First-principles data

We ran RPBE//r²SCAN+rVV10 on the reaction O-HfBr3* + H2S → O-HfBr2(SH)* + HBr (co-reactant's ligand exchange; following O-H* + HfBr4 → O-HfBr3* + HBr; the grafted Hf is bonded to one O and one OH of the surface) on α-cristobalite SiO$_{2}$(101) with single silanols (one OH per surface Si) at 4.9 per nm² (1.63 nm² simulation cell) (remark: r2SCAN+rVV10 missed its lab check on barriers) and found that its E$_{a}$ from the adsorbed state is 0.88 eV, its transition state energy with respect to the isolated reactants is 0.90 eV, its reverse barrier height with respect to the products in their adsorbed state is 0.27 eV and its overall activation energy, largest rise from any state to a later one, with desorption included is 0.90 eV.

When ZrO$_{2}$ (polar orthorhombic Pca2₁) doped with Al on 6.25% of the cation sublattice and charge-balanced by vacancies on 1.56% of O sites ((111)-oriented film at 0% epitaxial strain, biaxial, one Zr$_{30}$Al$_{2}$O$_{63}$ special quasirandom structure, uniform switching through the Pbcm phase, oxygen ions passing through the cation planes) is calculated with r²SCAN+rVV10 (remark: not checked against measurements), the energy barrier to polarisation reversal, ΔE$_{b}$ is 131.0 meV per formula unit, the ΔE(reversed − initial), same dopant site occupancy is 15.7 meV per formula unit, the c-axis spontaneous polarization, half the polarization change on switching is 73.7 μC cm⁻² and the P$_{s}$ (⊥ film plane) is 43.0 μC cm⁻².

We ran r2SCAN meta-GGA on polar o-HfO$_{2}$ with 6.25% of the cations replaced by Ce (coherently strained (111) film, +1% biaxial, disorder represented by one Hf$_{30}$Ce$_{2}$O$_{64}$ quasirandom cell, single ferroelectric domain, 1-axis long, 3-axis parallel to the fluorite-referenced polarization) (remark: not checked against measurements) and found that its stiffness coefficient C44 is 90 GPa, its stiffness coefficient C55 is 77 GPa and its stiffness coefficient C66 is 120 GPa.

When an O atom (bonded to 3 In; 2.81 Å from the defect) at interstitial H (charge -1; as H on metal; nearest metals In at 1.8 Å, In at 1.9 Å, Zn at 2.9 Å, In at 3.0 Å and Zn at 3.4 Å) in non-crystalline In-Zn oxide of metal composition In:Zn = 2:1 is calculated with r2SCAN meta-GGA (remark: such values missed their lab check; a learned potential made the glass; usually not the lowest form at this charge), the ¹⁷O quadrupole coupling constant (C_Q) is 5.30 MHz and the quadrupole asymmetry parameter η is 0.47.